Rh₂LaAs₂(100) slab (space group P4/nmm), 4.3 Å slab | DFT (PBE) | WF 4.01 eV
ordered PbS₀.₆Se₀.₄(010) slab (space group Immm), 12.2 Å slab | TPSS (remark: doubtful: it includes the strain energy of another functional's geometry) | surface energy per unit area 0.16 J m-2